Calculated properties

Task: estimate the DFT-PBEsol result for CsLiGeF$_6$ (P312).
Answer: conduction-band effective mass 0.67 m0

Task: estimate the optB86b-vdW result for PtTeO$_4$ (I$\bar{4}$) (remark: doubtful: the gap is so narrow that the bands may be inverted).
Answer: conduction-band effective mass 0.61 m0

Task: estimate the PBEsol+D3 result for Al$_3$As$_2$Sb (P3m1) (remark: doubtful).
Answer: conduction-band effective mass 0.32 m0

Task: estimate the LAK result for AgAuCuPSe$_4$ (I$\bar{4}$).
Answer: conduction-band effective mass 0.07 m0

Task: estimate the DFT-PBEsol result for MgCu$_2$SiTe$_4$ (I$\bar{4}$2m) (remark: doubtful).
Answer: conduction-band effective mass 0.10 m0

Q: What does DFT-HSE06 give for magnesium mercury zinc telluride (Mg$_2$HgZnTe$_4$) (P$\bar{4}$m2)?
A: The conduction-band effective mass is 0.13 m0.

Task: estimate the DFT-PBEsol result for titanium orthosilicate (Cmmm).
Answer: conduction-band effective mass 0.82 m0

Task: estimate the DFT-r2SCAN result for lithium hexafluorobismuthate (P312).
Answer: conduction-band effective mass 1.01 m0

Q: What does DFT-r2SCAN give for strontium calcium gold antimonide (SrCaAuSb) (F$\bar{4}$3m)?
A: The conduction-band effective mass is 0.17 m0.

Task: estimate the DFT-r2SCAN result for BaSrHf2O6 (R3).
Answer: conduction-band effective mass 0.47 m0

Task: estimate the DFT-r2SCAN result for lithium cadmium indium selenide (LiCd$_2$InSe$_4$) (I$\bar{4}$2m).
Answer: conduction-band effective mass 0.17 m0

Q: What does DFT (LDA) give for Mg$_2$Cd$_3$S$_4$Te (R3m) (remark: doubtful: the gap is so narrow that the bands may be inverted)?
A: The conduction-band effective mass is 0.13 m0.

Task: estimate the AM05 result for mercury zinc sulfide (Hg$_3$Zn$_2$S$_5$) (Imm2) (remark: doubtful: the gap is so narrow that the bands may be inverted).
Answer: conduction-band effective mass 0.05 m0

Q: What does DFT-r2SCAN give for tetragonal lanthanum fluoroselenide?
A: The conduction-band effective mass is 0.47 m0.

Q: What does TASK give for Sr2CaF6 (Immm) (remark: doubtful)?
A: The conduction-band effective mass is 0.65 m0.

Task: estimate the vdW-DF-cx result for magnesium yttrium oxide (MgY$_2$O$_4$) (Cmcm).
Answer: conduction-band effective mass 0.93 m0